Simulation summary

cobalt–mercury neutral-atom pair in isolation, lowest electronic state found, head-on collision, by centre-of-mass energy by scalar-relativistic CCSD(T) (remark: not checked against measurements) => r_min at 1 eV 2.211 angstrom, r_min at 3 eV 1.961 angstrom, r_min at 10 eV 1.688 angstrom